With RPBE//rev-vdW-DF2, we obtain for the reaction SiH3Cl* → SiH2Cl* + H* on Ni-terminated δ-Ni2Si(100) (axes b < a < c) precovered with 5.7 Cl per nm² (1.05 nm² cell) (remark: the layer rearranges into a higher form than its reference, and a lower one may exist; the barrier may be too high, as the path starts above the reactants' lowest state) an activation barrier from the adsorbed reactant of 0.51 eV.
Calculations on hexafluoroacetylacetone (enol) adsorbed on Si(110), with one H on each top Si atom (coverage 0.80 per nm², intact) with ωB97M-V//r2SCAN+rVV10 (remark: not checked against measurements; at best metastable, as a reacted form is lower in r2SCAN+rVV10) yield an adsorption energy (negative if bound) of -0.51 eV.